Simulation summary

[SG4] BaHgPb (space group P6₃/mmc, hexagonal): ΔHf = -0.5 eV atom⁻¹
[r2SCAN] Ti₂SiMoC₄ (space group P3m1, trigonal): unit-cell parameter a = 3.231 Å, c = 21.84 Å, density ρ = 4.504 g/cc, average nearest-neighbour interatomic distance = 1.969 Å